Compound & Space group & Case & Method & Remark & Result \\
\hline
Zr₃Ru₃Ir₃Al₂In & #44 & - & MACE-MPA-0 (machine-learned potential) & - & average volume per atom 16.2 Å³/atom \\
Ag₂InGaF₆ & #12 & - & LDA & - & hole effective mass (harmonic mean over directions) 0.931 m_0 \\
CaMg2NSb & P4/mmm & - & PBEsol & - & stiffness matrix element C44 56.11 GPa; median photon energy of the optical transitions 2.640 eV; Poisson's ratio (Hill) 0.187; speed of sound (longitudinal, polycrystalline) 6.089 km s⁻¹; aggregate shear-wave velocity V_S 3.778 km s⁻¹; Debye temperature from elastic constants 470.3 K \\
MgPb₃Sn₂Te₆ & #156 & - & TASK & - & average electron effective mass 0.18 m_0 \\
Fr2NbSeI4Cl & I4mm & - & PBEsol & - & highest Γ-point phonon frequency of the simulation cell 336.5 cm-1; Fr₂NbSeCl₅–Fr₂NbSeI₅ mixing energy (I4mm endmembers as reference) 13.80 meV atom⁻¹ \\
TiCuPt & P63/mmc & - & WC+SOC & - & computed electronic band gap 0.00 eV \\
K2SrPb2Se4 & C2/m & - & r2SCAN+rVV10 & doubtful & hole effective mass (harmonic mean over directions) 0.959 m_0 \\
Cd₃Zn₃S₂Se₄ & #156 & -0.8% [11̄00] uniaxial strain & optB86b-vdW+U & - & computed electronic band gap 0.76 eV \\